At the RPA level, CsCl-type ruthenium monoaluminide (geometry optimized with r2SCAN) shows an atomisation energy per atom of 5.55 eV atom⁻¹. According to AFQMC, strontiofluorite (strontium difluoride) (geometry optimized with r2SCAN) has an atomisation energy per atom of 5.37 eV atom⁻¹. In the lab, it shows a cohesive energy of 368.3 kcal/mol. According to r²SCAN, YNiAl in P-62m has an atomisation energy per atom of 4.71 eV atom⁻¹. According to r²SCAN, rock-salt BaS in Fm-3m has an atomisation energy per atom of 4.91 eV atom⁻¹. In the lab, BaS (Fm-3m) shows a cohesive energy of 226 kcal/mol (298 K).